DFT results

Calculations on the reaction Mo(PhEt)2 → Mo(PhEt)* + PhEt (Mo(PhEt)2 = bis(ethylbenzene)molybdenum) on chlorinated monoclinic HfO2(-111), with 2.3 terminal Cl and 6.9 bridging Cl per nm² (1.31 nm² cell, gas at 10 Pa) with transition-state theory on r2SCAN+rVV10 (remark: this method missed its lab check on sticking probabilities; a lower path may exist; a spin crossing wasn't calculated; an electron probably moves on adsorption; includes the strain of a crowded layer; the saddle may be that of another motion) yield a log10 of the site-normalized net reaction rate in s⁻¹ at 150 °C, with competing channels neglected of -10.8, a log10 of the site-normalized net reaction rate in s⁻¹ at 250 °C, with competing channels neglected of -8.9, a log10 of the site-normalized net reaction rate in s⁻¹ at 350 °C, with competing channels neglected of -7.5 and a log10 of the site-normalized net reaction rate in s⁻¹ at 450 °C, with competing channels neglected of -6.6.
With rev-vdW-DF2//r2SCAN+rVV10, we obtain for the reaction [C3H4F3S]* + MoCl5 → Cl* + [C3H4F3S]MoCl4 at a full inhibitor layer of CF3C2H4SH (bound by CF3C2H4SH → C3H4SF3* + ½ H2; 5.6 per nm²) on clean TiN(100) surface (A = 1.78 nm² per cell) (remark: not checked against measurements; the top may be a constrained point on the way into the layer) an energy of the transition state with respect to the separated reactants of 3.89 eV.